Simulation summary

When IrSbTe (Pca2_1, No. 29) is calculated with DFT-PBE (remark: doubtful: it includes the strain energy of another functional's geometry), the enthalpy of formation is -0.40 eV/atom. We ran rVV10 on a sheet of orthorhombic PdS2 (Pbca) (1 layer) and found that its enthalpy of formation is -0.23 eV/atom.